Calculated properties

With r2SCAN, with HSE06's ε∞, we obtain for CrO$_{7}$P$_{2}$ [#4] a low-frequency dielectric constant of 10.3. With r2SCAN, we obtain for AlFe$_{2}$Nd(001) [#51] a workfunction of 3.24 eV. Calculations on tetragonal S$_{2}$Si [#122] with r2SCAN yield a shear modulus of 22 GPa and a modulus of elasticity in tension of 53 GPa. With PBEsol, we obtain for Pd$_{2}$W [#71] an E$_{f}$ of -0.12 eV/atom. With r2SCAN, we obtain for Fe8Ni [I4/mmm] a net spin moment of 2.48 Bohr magnetons per atom. With Boltzmann equation in r2SCAN, we obtain for AlN [#225] an off-diagonal share of the lattice thermal conductivity at 300 K from r2SCAN Boltzmann transport of 0.81 %, a κ$_{L}$,max/κ$_{L}$,min at 300 K (r2SCAN, BTE) of 1.00, a minimum principal component of κ$_{ph}$(300 K) from the BTE at the r²SCAN level of 75.34 W/(m K), a mean fractional phonon linewidth at T = 300 K from r²SCAN Boltzmann transport calculations of 0.81 %, an average lattice thermal conductivity at 300 K from the Boltzmann transport equation with r2SCAN of 75.34 W/(m K) and a r2SCAN orientationally averaged lattice thermal conductivity κ$_{lat}$ for 20 nm grains at 300 K of 22.6 W/(m K). Experimentally, AlN (P63mc) has a thermal conductivity of 180 W/(m K) (ceramic, sintered). Calculations on I-Cu$_{2}$S$_{4}$W with r2SCAN, static, by perturbation theory yield a max. static d$_{eff}$ (all polarizations parallel) of 30.34 pm/V and a powder-averaged static SHG coefficient of 22.21 pm/V. With Boltzmann equation in r2SCAN, we obtain for CdSe$_{3}$Zn$_{2}$ [#9] an off-diagonal share of the lattice thermal conductivity at 300 K from r2SCAN Boltzmann transport of 2.49 %, a κ$_{L}$,max/κ$_{L}$,min at 300 K (r2SCAN, BTE) of 1.15, a minimum principal component of κ$_{ph}$(300 K) from the BTE at the r²SCAN level of 5.72 W/(m K), a mean fractional phonon linewidth at T = 300 K from r²SCAN Boltzmann transport calculations of 1.49 % and an average κ$_{L}$ (r2SCAN, 300 K) of 6.17 W/(m K). Calculations on GeInTe [#166] with r2SCAN yield a density of 5.41 g/cm³, a formation energy with respect to competing phases of 40 meV per atom, a cohesive energy (E$_{coh}$) of 3.13 eV/atom and a N(E$_{F}$) of 0.01 per eV per atom. With HSE06+D3, we obtain for kesterite Cu2ZnGeS4 [I-4] a calculated lowest direct bandgap of 2.16 eV, a density of 4.50 g/cm³ and a formation energy with respect to competing phases of -19 meV per atom. Experimentally, it has a band gap of 1.85 eV (kesterite, direct). Experimentally, Cu2ZnGeS4 (orthorhombic, Pmn21) has a density of 4.37 g/cm³. Calculations on Ag2HgGeTe4 [I-42m] (temperature: 300) with r2SCAN+rVV10 (remark: without scattering by electrons) yield a lattice contribution to the thermal conductivity at 300 K, maximized over direction (Boltzmann equation, r2SCAN functional) of 0.54 W/(m K), an average LTC at 300 K excluding isotope scattering, from r2SCAN Boltzmann transport calculations of 0.54 W/(m K), a phononic thermal conductivity κ$_{ph}$ parallel to the crystallographic a axis at 300 K from the BTE at the r2SCAN level of 0.54 W/(m K), a b-axis lattice thermal conductivity at 300 K from the Boltzmann transport equation with r2SCAN of 0.54 W/(m K) and a κ$_{L}$ along c at 300 K (r2SCAN-BTE) of 0.51 W/(m K). With r2SCAN, we obtain for Ti2SbP [P63/mmc] a B$_{0}$ of 121 GPa. Calculations on Ca$_{3}$O$_{5}$Si [#186] with r2SCAN with the gap of HSE06, with independent particles yield an imaginary refractive index k of the film at 365 nm of 0.00 and an optical constant n of the film at a wavelength of 365 nm of 1.77. Calculations on ordered Ba$_{0.5}$Sr$_{0.5}$PbO$_{3}$ [#26] with r2SCAN yield a density of 7.97 g/cm³, a formation energy with respect to competing phases of 9 meV per atom and a cohesive energy (E$_{coh}$) of 4.57 eV/atom. Calculations on Y4O4S3 [Cm] with r2SCAN yield a calculated Kane energy E$_{P}$ of the lowest direct interband transition of 6.34 eV. Calculations on PtSe [#131] (temperature: 300) with Boltzmann equation in r2SCAN yield an average κ$_{L}$ (r2SCAN, 300 K) of 37.8 W/(m K), a minimum principal component of κ$_{ph}$(300 K) from the BTE at the r²SCAN level of 34.37 W/(m K), a κ$_{L}$,max/κ$_{L}$,min at 300 K (r2SCAN, BTE) of 1.15, a mean fractional phonon linewidth at T = 300 K from r²SCAN Boltzmann transport calculations of 0.34 % and an off-diagonal share of the lattice thermal conductivity at 300 K from r2SCAN Boltzmann transport of 0.20 %. Calculations on the (102) surface of Ti3CO2 [Fddd] with r2SCAN yield a workfunction of 2.96 eV. With Ziman's formula (on r2SCAN's electron-phonon coupling, with PBEsol's spin-orbit correction), we obtain for AuCd$_{2}$Cs [#160] a (1/ρ)(dρ/dT) of the phonon-limited resistivity at 300 K in r2SCAN with any SOC correction of 0.338 % per K. With a fit to the RPA's screening (on r2SCAN's bands), we obtain for ordered ZnSe$_{0.5}$S$_{0.5}$ [#115] a range-separation parameter μ of 1.25 Å⁻¹. Calculations on InAl2P3 [Cmc21] (temperature: 300) with r2SCAN yield a κ$_{L}$ along c at 300 K (r2SCAN-BTE) of 27.95 W/(m K). With r2SCAN+DMFT at 600 K with a fixed double counting, paramagnetic, with an assumed rate for phonons, we obtain for O$_{6}$RuSb$_{2}$ [#136] (double counting: fixed, bands: r2scan, kelvin: 600) (remark: with mostly assumed scattering) a DMFT resistivity in the paramagnetic state at 600 K of 295 micro-ohm cm and a S(600 K) from paramagnetic DMFT of -105 uV/K. Calculations on Y3RuAl3Si2 [P-62m] with r2SCAN yield an E$_{f}$ of -0.81 eV/atom. Calculations on ISb$_{2}$Te [#166] with r2SCAN+rVV10 yield an E$_{f}$ of -0.17 eV/atom. Calculations on O$_{2}$ScY [#166] with r2SCAN, with independent particles yield an imaginary refractive index k of the film at 248 nm of 0.55 and an optical constant n of the film at a wavelength of 248 nm of 1.68.